| formula | symmetry | system | theory | result |
|---|---|---|---|---|
| BiNa₃O₄ | P2/c | - | the study of doping limits (r2SCAN, against HSE06's band edges) | p-type doping limit above the valence-band top 1.11 eV; n-type doping limit below the conduction-band bottom -1.28 eV |
| TlSbO3 | Fd-3m | - | r2SCAN | energy of formation -1.32 eV per atom |
| Ti₂SrN₃ | Immm | (112) facet | PBEsol | surface energy 1.78 J/m² |
| WTi₃ | Fm-3m | - | r2SCAN | energy of formation 0.06 eV per atom |
| ZrMg₂N₂ | P-3m1 | - | r2SCAN+rVV10 | energy of formation -1.24 eV per atom |
| HfZr2Si | P42/n | - | r2SCAN | energy of formation -0.59 eV per atom |
| Sn₂PdCdO₆ | Cmmm | gap: HSE06, wavelength: 589, thickness: 500 | r2SCAN+rVV10 with independent particles and HSE06's gap, at long wavelengths | long-wave refractive index by independent particles 2.13; long-wave birefringence by independent particles 0.060 |
| WMo2Fe3Ge3 | P3m1 | - | r2SCAN | energy of formation -0.02 eV per atom |